{"compound": "As1 Ga1", "system": "gallium-site magnesium neighboring a gallium antisite on the arsenic site (Mg(Ga)–Ga(As)), net charge +3 e", "method": "r2SCAN", "remark": "such values missed their lab check, which had only other elements; one k-point can split like atoms by about 0.3 eV", "Ga 2p initial-state CLS (binding-energy scale, perfect-crystal reference) of one atom at a distance of 2.5 Å from the defect centre [eV]": 0.95, "initial-state chemical shift of the Ga 2p binding energy with respect to the defect-free host, averaged over 2 atoms located 2.6 Å from the center of the defect [eV]": 0.96, "Ga 2p initial-state CLS (binding-energy scale, perfect-crystal reference) of one atom at a distance of 3.8 Å from the defect centre [eV]": 1.22, "initial-state chemical shift of the Ga 2p binding energy with respect to the defect-free host, averaged over 3 atoms located 4.0 Å from the center of the defect [eV]": 0.74}
{"compound": "β-Ga₂O₃", "space_group": "#12", "system": "hydrogen interstitial defect neighboring gallium-site beryllium (Hᵢ–Be(Ga)), charge state 0, at the Ga site coordinated by 4 O at 1.84–1.87 Å", "method": "r2SCAN", "remark": "such values missed their lab check, which had only other elements", "Ga 2p initial-state CLS (binding-energy scale, perfect-crystal reference) of one atom at a distance of 2.8 Å from the defect centre [eV]": 0.00, "initial-state chemical shift of the Ga 2p binding energy with respect to the defect-free host, averaged over 2 atoms located 2.9 Å from the center of the defect [eV]": 0.26, "Ga 2p initial-state CLS (binding-energy scale, perfect-crystal reference) of one atom at a distance of 3.0 Å from the defect centre [eV]": -0.11, "initial-state chemical shift of the Ga 2p binding energy with respect to the defect-free host, averaged over 2 atoms located 3.6 Å from the center of the defect [eV]": 0.10}